Computed values

We ran r2SCAN+D3(BJ)-ATM on AuSn2In (space group I4/mmm) and found that its energy of formation is 0.11 eV per atom.
When In2Ga3Sb5 (space group R3m) is calculated with PBEsol, the volume is 31.0 Å³ per atom.